## cyclo-[C(C(C)(CH))CCC(CH3)(O)CHCH] on Ru(10-11)
optB88-vdW//rev-vdW-DF2 results
remark: the same calculation in rev-vdW-DF2 missed its lab check
formation energy (against CH4(g), H2O(g) and H2(g)): 9.74 eV

## a-InGaZnO4 model prepared by cooling at 270 K/ps, Ga atom (bonded to 4 O; 3.77 Å from the defect) at an O vacancy (charge 0; the missing O was bonded to 2 In and 1 Ga; nearest metals Ga at 1.7 Å, In at 2.0 Å, In at 2.5 Å, Zn at 2.9 Å and In at 3.0 Å)
r²SCAN results
remark: such values missed their lab check; a learned potential made the glass
quadrupole coupling C_Q of ⁷¹Ga: 14.8 MHz
field-gradient asymmetry η: 0.75

## α-cristobalite SiO2(101) with 4.9 Si-CH3 per nm², O atom (in CO; bonded to C) of reacted CO (turned into C2H3O (with CH3 from the slab, on Si)), coverage 0.61 per nm²
HSE06 ΔSCF on r2SCAN+rVV10 geometries results
remark: its lab check passed, but had no case like this; other products may be lower
core-level O 1s binding energy (from the vacuum level of the adsorbate-free surface, calibrated to one measured line): 536.84 eV
core-level O 1s binding-energy shift (relative to the substrate's own line): 0.09 eV

## gaseous SiCl(NH2)3⁻, doublet, in loosely held pieces, anion of: triaminochlorosilane
ωB97X-D3(BJ) results
remark: the ion is at best metastable
Hirshfeld charge on the Si atom: 0.26 e
Hirshfeld charge on the Cl atom: -0.73 e
Hirshfeld spin population on the Si atom: 0.67
Hirshfeld spin population on the Cl atom: 0.00

## an adatom of Cr on free-standing monolayer 2H-MoSe2
HSE results
remark: such sites, shapes and spins missed their lab check
net spin moment (charge +1): 5 μB
distance from the Cr atom to its nearest neighbour, Se (charge +1): 2.58 Å
height of the Cr atom above the sheet's outer atomic plane (charge +1): 1.69 Å
Bader charge of the Cr atom (charge +1): 0.82 e
net spin moment (charge 0): 6 μB
distance from the Cr atom to its nearest neighbour, Se (charge 0): 2.64 Å

## two H sitting in one O vacancy of amorphous In-Ga-Zn oxide having In:Ga:Zn = 10:1:1, site average
HSE06 (relaxed in HSE06) + transition-state theory with r2SCAN prefactors results
remark: a learned potential made the glass; not checked against measurements; in r2SCAN it would probably ionise first at some sites; a larger cell would probably lower r2SCAN's barrier at most sites
log10 of the lowest-barrier hop's rate per second (charge 0, from two H on metals to one H on metal and a hydroxyl, at 100 °C): -5.2
log10 of the lowest-barrier hop's rate per second (charge 0, from two H on metals to one H on metal and a hydroxyl, at 250 °C): 0.1
log10 of the lowest-barrier hop's rate per second (charge 0, from two H on metals to one H on metal and a hydroxyl, at 400 °C): 3.1

## BF3 on an a-HfO2 surface with an OH density of 6.7 nm⁻², adsorbed without dissociation, 0.84/nm²
r2SCAN+rVV10 results
remark: not checked against measurements; one small patch, and a learned potential made the glass; a bond of the surface opens
adsorption energy (negative if bound): -2.00 eV

## F_Se in free-standing monolayer Janus 2H-WSSe
HSE results
remark: such sites, shapes and spins missed their lab check
net spin moment (charge +1): 0.0 μB
distance from the F atom to its nearest neighbour, W (charge +1): 2.20 Å
Bader charge of the F atom (charge +1): -0.74 e
net spin moment (charge 0): 1 μB
distance from the F atom to its nearest neighbour, W (charge 0): 2.13 Å
Bader charge of the F atom (charge 0): -0.76 e

## the gas-phase reaction RuBr → Ru + Br
ωB97M-V//PBE0-D3(BJ) results
remark: not checked against measurements; spin-orbit coupling is treated only roughly
bond dissociation enthalpy at 298 K: 314.4 kJ/mol
Gibbs energy of reaction at 298 K and 1 bar: 285 kJ/mol
Gibbs energy of reaction at 500 K and 1 bar: 265 kJ/mol
Gibbs energy of reaction at 700 K and 1 bar: 244 kJ/mol

## aluminum nitride, Mg on the Al site, -1 charge state, excluding phonon scattering by free carriers, isotropic average
r2SCAN + T-matrix and Boltzmann transport results
remark: this method missed its lab check on dopants that give free carriers; the defect's scattering is probably a little low
threshold defect concentration (lowering the lattice thermal conductivity at 300 K by 10%): 4.2e+19 cm⁻³
threshold defect concentration (lowering the lattice thermal conductivity at 300 K by 50%): 6.7e+20 cm⁻³

## silicon, Cr at a substitutional site, charge -1, spin 3/2, about C3v symmetry, nucleus: Si with 3 Si at 2.32 to 2.36 Å and 1 Cr at 2.43 Å, 2.43 Å from the atom with the most spin, mean of 3 alike
r2SCAN on HSE06 geometries results
remark: the isotropic part lacks core polarization
isotropic ²⁹Si hyperfine coupling a: 56.8 MHz
axial ²⁹Si hyperfine coupling b (A∥ = a + 2b): 4.25 MHz

## molybdenum [Im-3m, cubic], suspended (110)-oriented film, 1.12 nm in thickness,, thickness: 5 atomic layers, adsorbate: Cl (ordered, top side only), coverage: 7.1 atoms/nm²
RPBE on rescaled r2SCAN geometries results
remark: not checked against measurements; the adsorbed atoms are so close that they probably repel and overlap
adsorption energy per Cl atom (against ½ Cl2, negative if bound, without zero-point energy): -2.31 eV

## O₂Ge-back-bonded Ge dangling bond near the GeO2/Ge(001) interface of model 2, 1.1 Å into the amorphous GeO2 from interface 1, total charge 0, reaction: Ge• + H2O → Ge-OH + H
r²SCAN results
remark: one path at one site in one model; the released atom ends up bonded, not free; an end point may not be fully relaxed; the path dips below its start; not checked against measurements
energy of the initial state relative to the neutral dangling bond alone and H2O in the gas: -0.14 eV

## the reactant complex of the gas-phase ligand exchange NbF5 + Al(C2H5)3 → Nb(C2H5)F4 + Al(C2H5)2F, singlet
ωB97X-D3(BJ) results
Al-F distance (bond that the reaction forms): 2.04 Å
Al-F Mayer bond order (bond that the reaction forms): 0.24